Calculated properties

At the level of a mean-field microkinetic model on rev-vdW-DF2 (worse than guessing on published processes), thermal atomic layer deposition of Ru on Ru(0001) using Ru(CH2CHCHCH2)(CO)3, CH3CH2I and H2, pulsed in that order (doses: 10 Pa for 2 s then 100 Pa for 10 s then 100 Pa for 10 s, with 5 s purges) (remark: this model missed its lab check; the precursor already loosens a ligand as it lands; the model has no sink for the precursor's carbon, so any that stays limits growth; no growth of Ru, with solid C favoured; that may be false, as this functional puts deposition too far uphill) shows a net Ru growth per cycle (300 °C) of 0.043 atoms/nm².